DFT results

* release of N,N'-dimethylacetamidinate from adsorbed Al(Me-amd)(C2H5)2 as Me-amd*, leaving Al(C2H5)2*, on Al/Ru-terminated RuAl(110), Me-amd: N,N'-dimethylacetamidinate: optB88-vdW//rev-vdW-DF2 (remark: this method puts whole depositions too far uphill) reaction energy (each species adsorbed separately) 0.02 eV
* SiH2I2 adsorbed on the Si-terminated (112) surface of tetragonal WSi2 precovered with Si at 14.5 nm⁻², lateral cell area: 1.24 nm²: RPBE//rev-vdW-DF2 (remark: the same calculation in rev-vdW-DF2 missed its lab check on clean surfaces; the surface itself rearranges; the layer rearranges into a lower form than its reference; an adsorbed state may be short-lived; the search may have missed a lower arrangement of the layer) adsorption energy (negative if bound) 0.10 eV, change in adsorption energy from the clean surface (positive if weaker) -0.08 eV